Crystal & Space group & Functional & Result \\
\hline
FeB & Cmcm & DFT (r2SCAN) & mean net atomic charge of Fe from Bader analysis 0.54 e; mean net atomic charge of B from Bader analysis -0.54 e \\
Ba$_{3}$Pt$_{2}$Ag$_{2}$Zn$_{4}$ & P$\bar{3}$m1 & DFT (r2SCAN) & mean net atomic charge of Ba from Bader analysis 1.26 e; mean net atomic charge of Pt from Bader analysis -1.37 e; mean net atomic charge of Ag from Bader analysis -0.63 e; mean net atomic charge of Zn from Bader analysis 0.05 e \\